| crystal | symmetry | system | functional | remark | result |
|---|---|---|---|---|---|
| the reaction CuI* → Cu* + I* on Al-terminated θ-CuAl2(001) precovered with 3.4 CH3CH(CH2)CH3 per nm² | - | 1.46 nm² cell | optB88-vdW//rev-vdW-DF2 | this method puts whole depositions too far uphill; the surface itself rearranges | reaction energy (each species adsorbed separately) -0.38 eV |
| SiF3–CH3 + F⁻(aq) (Si–C cleavage, low-k OSG cluster model) | - | no extra explicit H2O, [etchant] = 1 M, associative mechanism | PBE0-D3(BJ)/SMD//B3LYP-D4 | this method missed its lab check; rough, as its top isn't a saddle; B3LYP-D4 and ωB97M-V disagree, so the saddle may be misplaced; with so few waters the barrier may be far off | log10 of the Eyring rate per bond in s⁻¹ (25 °C, 1 mol/L of etchant) -30.5 |
| Ge(100)(2×1) with 0.5 ML OH and 0.5 ML H paired on each dimer, with OH confined to one side of the row | - | N atom (in C4H13N2Si; bonded to 2 C and Si; accepting an H bond from O) of the adsorbed product of the step O-H* + SiH(NMe2)3 → O-SiH(NMe2)2* + HNMe2, surface coverage 0.78 nm⁻² | r²SCAN ΔSCF on r²SCAN+rVV10 geometries | its lab check passed, but had no case like this; the product may have lower forms | core-level N 1s binding energy (from the vacuum level of the adsorbate-free surface, calibrated to one measured line) 403.48 eV |
| Pca2_1 Hf0.5Zr0.5O2(111) ferroelectric capacitor with Rh(111) electrodes under short-circuit boundary conditions | - | 6 cation planes thick, ordered alloy, fcc Rh strained to fit the film, abrupt single-domain model, polarization counted from cubic fluorite, with 1/2 O added and 1/2 H added for each outermost cation at its top interface | LDA on r²SCAN+rVV10 geometries | not checked against measurements | difference between the polarities in the two interfaces' mean electron barrier (polarized up minus down) 0.08 eV; energy difference between the polarities (polarized up minus down) -0.34 J/m² |
| α-cristobalite SiO2(101) surface with 4.9 single silanol groups per nm² | - | band of the scissor of CH2 bonded to two C (one mode per cell) at the reacting site before the step O-Ru(EtCp)* + N2H4 → O-Ru(NHNH2)* + EtCpH (earlier: Ru(EtCp)(dmpd) binds at O-H and loses dmpd as Hdmpd; dmpd = 2,4-dimethylpentadienyl), 1.6 nm² supercell | rev-vdW-DF2 | such values missed their lab check in r2SCAN+rVV10 | harmonic wavenumber 1420 cm-1 |
| first intermediate in the aqueous cleavage of the Ge-O bond of Ge(OH)F2-OSiH3 (a cluster model of SiGe's oxide) by HCl | - | 3 further explicit waters, etchant at 1 mol/L, its parts already together, associative path; at this point: adduct | ωB97M-V/SMD//B3LYP-D4 | - | Ge-O Wiberg bond order (bond to the leaving group) 0.68; intrinsic atomic orbital charge on the central Ge 1.66 e; intrinsic atomic orbital charge on the leaving O -0.96 e; Ge-Cl Wiberg bond order (new bond) 0.82 |
| RuSi | Pm-3m | Mo on Ru's site, rich limits set by the pure elements or spontaneous vacancies, ignoring other compounds | r2SCAN | not checked against measurements; may not be converged with the cell's size | solution energy (Ru-rich, Mo from bulk Mo) -0.26 eV; solution energy (Si-rich, Mo from bulk Mo) -0.53 eV |
| bixbyite-structure In2O3(111) fluorinated to 3.4 F per nm² | - | reaction In* + 3 F* + 3 HI(g) → In vacancy + InI3(g) + 3 HF(g) at a top In atom (originally bonded to 3 O and 3 F), surface unit cell of 1.78 nm² | rev-vdW-DF2//r²SCAN+rVV10 | r2SCAN+rVV10 missed its lab check on which materials etch | overall reaction energy per atom removed 2.77 eV |
| bare W(110) | - | Cl atom (bonded to 3 W of the surface) of reacted TaCl5 (split into Cl4Ta (on W) and Cl (on W)), coverage 0.88 per nm² | r²SCAN ΔSCF on r²SCAN+rVV10 geometries | not checked against measurements; other products may be lower | core-level Cl 2p3/2 binding-energy shift (relative to Cl bonded to Ta in gaseous TaCl5, a mean over 5 such atoms, after adding the adsorbate-free surface's work function) -1.53 eV; initial-state part of the Cl 2p3/2 shift (relative to Cl bonded to Ta in gaseous TaCl5, a mean over 5 such atoms, after adding the adsorbate-free surface's work function) 1.11 eV; final-state (screening) part of the Cl 2p3/2 shift (relative to Cl bonded to Ta in gaseous TaCl5, a mean over 5 such atoms, after adding the adsorbate-free surface's work function) -2.64 eV |
| Al7BN8 | Cm, No. 8 | gadolinium replacing boron (Gd_B), atomically ordered alloy | r2SCAN | this charge state isn't settled; may be far off, from a poor partition | Bader charge of the Gd atom (defect charge -2) 1.88 e |
| cadmium(II) selenide | F-43m, No. 216 | tensile axis ∥ [110], all other σij = 0 | r2SCAN | - | lowest phonon frequency (over a small supercell's wavevectors without the translations, negative if imaginary, at 17.5% tensile strain) 0.96 THz |
| F-terminated m-HfO2(-111) (18.3 F nm⁻²) | - | surface Hf atom (bonded to 5 F and O, and to N of the adsorbate; 0.7 Å below the adsorbate-free surface's top heavy atom) beside intact adsorbed ZrCp(NMe2)3, surface coverage 0.76 nm⁻² | HSE06 ΔSCF on r²SCAN+rVV10 geometries | its lab check passed, but had no case like this; the surface is metastable, as it has a lower form; partly dissociated, with a bond stretched by over 18%; its calibration, in a metal, may not carry over; a bond of the surface opens; less sure, as electrons probably drifted into a level that the hole pulls down; less sure for a transition metal in a compound | core-level Hf 4f7/2 binding energy (from the vacuum level of the adsorbate-free surface, calibrated to one measured line) 25.53 eV |
| elementary step H2O(ad) → OH(ad) + H(ad) on acac-modified Ru(0001) (ligand density 2.5 nm⁻²) | - | 1.59 nm² cell, acac: acetylacetonate | optB88-vdW//rev-vdW-DF2 | not checked against measurements | reaction energy (each species adsorbed separately) -0.08 eV |
| 4H-SiC | P63mc | Ga on Si's site next to O on C's site, 4H polytype, charge 0, spin 1/2, on the hexagonal site of Si and the quasi-cubic site of C, about C1 symmetry, nucleus: Si with 4 C at 1.84 to 1.89 Å, 3.15 Å from the atom with the most spin | r²SCAN on HSE06 geometries | the isotropic part lacks core polarization | isotropic ²⁹Si hyperfine coupling a -78.8 MHz; axial ²⁹Si hyperfine coupling b (A∥ = a + 2b) -1.58 MHz |
| Ga3AlP4 | P-43m | H on P's site, an ordered alloy | HSE06 | - | transition level above valence band (+2/0) 0.91 eV; transition level below conduction band (+2/0) 1.38 eV |
| a single Co adatom on two layers of pseudomorphic Nb on Ta(110) | - | - | r²SCAN+rVV10 | functionals disagree on its spin; the added element's arrangement is assumed | distance to the nearest Nb atom (at the easiest hop's saddle) 2.43 Å; height above the clean surface's outermost atom (at the easiest hop's saddle) 1.86 Å; Bader charge (at the easiest hop's saddle) -0.46 e; magnitude of its Hirshfeld spin moment (at the easiest hop's saddle) 1.90 μB |